Computed values

RbO2Cl (Cmcm); HSE06 hybrid DFT; volume 21.0 Å³ per atom
Pd₁₂AuBi₃ (P4/mmm); r2SCAN+SOC; density of states within about 0.4 eV of the Fermi level 0.507 states/eV per atom
Ta2Pd4Ag2Hg (Cm); PET-OMAD-S (machine-learned potential); volume 15.9 Å³ per atom
Ti₈C₃N₂ (C2/m), (110)-oriented surface, thickness t = 5.1 Å; HSE06 hybrid DFT; calculated band gap 0.00 eV
MgScCu₂, slab cut parallel to the (10-10) plane, thickness ≈ 11 Å, indices referred to the ordered cell, Au substituted for the outermost Cu; GGA-PBEsol; density of states within about 0.2 eV of the Fermi level 0.721 states/eV per atom
HfZrMoZn (P4mm), (110) surface, 9.5 Å film; GGA-PBEsol; work function 4.43 eV
AlB2-type ScZn₂, (11-20)-oriented surface, thickness t = 8.6 Å; r2SCAN meta-GGA; density of states within about 0.2 eV of the Fermi level 1.035 states/eV per atom
Zr₇C₂N₅ (P-1), S atom occupying a N lattice site (S_N) (site 1 of 3), sublattice concentration 1/10; SOGGA; density of states within about 0.4 eV of the Fermi level 0.306 states/eV per atom